DFT results

Compound, Symmetry, System, Method, Remark, ¹⁷O principal hyperfine coupling constant (smallest in magnitude) [MHz], ¹⁷O HFC principal value Aii (second largest in magnitude) [MHz], Oxygen-17 hyperfine interaction tensor eigenvalue farthest from zero [MHz], A_iso^core(¹⁷O) [MHz]
alpha-Al₂O₃, R3̄c, "pair made of Y on the Al site and Zn on the Al site, charge +1, spin 1, about C1 symmetry, nucleus: O with 2 Al at 1.89 to 1.91 Å, 1 Zn at 2.05 Å and 1 Y at 2.12 Å, 2.61 Å from the atom with the most spin", hybrid DFT (HSE06), -, -11.0, -15.0, -68.0, 16.8
alpha-quartz SiO2, P3221, "Re on Si's site, charge +1, spin 1, about C2 symmetry, nucleus: O with 1 Si at 1.66 Å and 1 Re at 1.83 Å, 1.83 Å from the atom with the most spin, mean of 2 alike", hybrid DFT (HSE06), -, 8.57, -10.6, -16.7, 9.92
monoclinic ZrO₂, P2₁/c, "pair made of Y on the Zr site and the O vacancy, charge 0, spin 1/2, on the O site with 3 Zr at a mean 2.09 Å, about C1 symmetry, nucleus: O with 4 Zr at 2.09 to 2.27 Å, 4.99 Å from the atom with the most spin", hybrid DFT (HSE06), -, -5.07, -5.17, -9.17, 0.80
HfO₂ (hafnium oxide), Pca2₁, "pair made of C on the O site and Si on the Hf site, charge +1, spin 1/2, on the O site with 4 Hf at a mean 2.18 Å, about C1 symmetry, nucleus: O with 3 Hf at 2.02 to 2.14 Å, 3.14 Å from the atom with the most spin", hybrid DFT (HSE06), the electron may be partly the host's own, -4.57, -4.58, -13.9, 2.33
monoclinic Ga₂O₃, -, "pair made of Ca on the Ga site and Fe on the Ga site, charge -1, spin 5/2, on the Ga site with 6 O at a mean 2.00 Å and the Ga site with 6 O at a mean 2.00 Å, about C1 symmetry, nucleus: O with 2 Ga at 1.82 to 1.92 Å and 1 Fe at 1.98 Å, 1.98 Å from the atom with the most spin", hybrid DFT (HSE06), -, -9.44, -12.2, -18.6, 3.11
wurtzite ZnO, P6₃mc, "pair made of Ag on the Zn site and the Zn vacancy, charge +1, spin 1, about C1 symmetry, nucleus: O with 1 Ag at 1.89 Å and 2 Zn at 1.92 to 1.93 Å, 3.67 Å from the atom with the most spin", hybrid DFT (HSE06), the ground state is unsure, -1.40, -10.7, 13.4, -0.89
zircon-type HfSiO₄, -, "Mn on the Hf site, charge +2, spin 5/2, about Cs symmetry, nucleus: O with 1 Si at 1.64 Å and 1 Hf at 2.15 Å, 2.83 Å from the atom with the most spin, mean of 2 alike", hybrid DFT (HSE06), -, 7.74, 8.81, -53.3, 17.4
rutile GeO₂, -, "pair made of Al on the Ge site and Al on the Ge site, charge 0, spin 1, about Cs symmetry, nucleus: O with 2 Ge at 1.88 Å and 1 Al at 1.89 Å, 2.65 Å from the atom with the most spin, mean of 2 alike", hybrid DFT (HSE06), -, 0.59, -2.11, -10.9, 3.65